Calculated properties

methylated amorphous SiO2 as a model for SiOCH, with 2.8 Si–CH3 nm⁻² and 1.4 OH nm⁻², tris(acetylacetonato)ruthenium adsorbed on a full inhibitor layer of (dimethylamino)trimethylsilane (bound by SiMe3(NMe2) + H* → SiC3H9* + C2H7N; 0.7 per nm²), 1.45 nm² surface unit cell, gas-phase pressure of 10 Pa / transition-state theory on HSE06-D3(BJ)//r²SCAN+rVV10 (remark: not checked against measurements; crowded by its periodic images; one patch of a glass that a learned potential made; the slab may have a lower form; with estimated vibrations) / common logarithm of the fraction of sites occupied by the intact molecule at equilibrium at 250 °C, disregarding reactions: -4.3